{"formula": "3C-SiC", "sg": "F-43m", "case": "Ni on Si's site, net spin 1 μB at charge +1 and 2 μB at charge 0", "xc": "HISS", "remark": "such barriers missed their lab check, and real ones can be far lower", "non-radiative hole-capture barrier by Marcus theory, starting from charge state 0 [eV]": 0.05}
{"formula": "silicon (Si)", "case": "pair made of a Sb substitutional and Cl at an interstitial site, spin state with total moment 1 μB for defect charge +1 and 0 μB for defect charge 0, metastable form of the defect at charge 0", "xc": "hybrid DFT (HSE06)", "remark": "one charge is never the lowest (negative U); the pair isn't bound at some charges; other motions may carry the capture; one vibration describes it poorly; such barriers missed their lab check, and real ones can be far lower", "non-radiative hole-capture barrier by Marcus theory, starting from charge state 0 [eV]": 0.25}
{"formula": "baddeleyite-type hafnium oxide", "case": "Ir at an interstitial site, spin-polarized, total moment 0 μB at charge state +3 and 1 μB at charge state +2", "xc": "hybrid DFT (HSE06)", "remark": "a lower electronic state was found; such barriers missed their lab check, and real ones can be far lower", "Marcus barrier for electron capture in charge state +3 [eV]": 0.28}
{"formula": "β-silicon nitride", "sg": "P63/m", "case": "Pt atom occupying a Si lattice site, spin-polarized, total moment 1 μB at charge state -1 and 0 μB at charge state -2", "xc": "DD-r2SCAN", "remark": "the spin is unsure; a lower electronic state was found; such barriers missed their lab check, and real ones can be far lower", "Marcus barrier for electron capture in charge state -1 [eV]": 1.42, "non-radiative hole-capture barrier by Marcus theory, starting from charge state -2 [eV]": 2.32}
{"formula": "gallium nitride (GaN)", "case": "Au at an interstitial site, spin state with total moment 0 μB for defect charge +1 and 1 μB for defect charge 0, metastable form of the defect at charge +1", "xc": "DFT (r2SCAN)", "remark": "one vibration describes it poorly; from an extrapolated curve; such barriers missed their lab check, and real ones can be far lower", "Marcus barrier for electron capture in charge state +1 [eV]": 0.22, "non-radiative hole-capture barrier by Marcus theory, starting from charge state 0 [eV]": 0.49}
{"formula": "alpha-quartz silica", "case": "Be atom occupying a Si lattice site, spin-polarized, total moment 0 μB at charge state 0 and 1 μB at charge state -1", "xc": "DD-r2SCAN", "remark": "the spin is unsure; a lower electronic state was found; such barriers missed their lab check, and real ones can be far lower", "Marcus barrier for electron capture in charge state 0 [eV]": 0.29, "non-radiative hole-capture barrier by Marcus theory, starting from charge state -1 [eV]": 0.03}
{"formula": "beta-gallium oxide", "sg": "C2/m", "case": "Hg atom occupying a Ga lattice site, Ga site in a shell of 6 O, mean radius 2.00 Å, charge states +1 and 0 with net moments of 2 μB and 1 μB respectively", "xc": "DD-r2SCAN", "remark": "such barriers missed their lab check, and real ones can be far lower", "Marcus barrier for electron capture in charge state +1 [eV]": 2.45}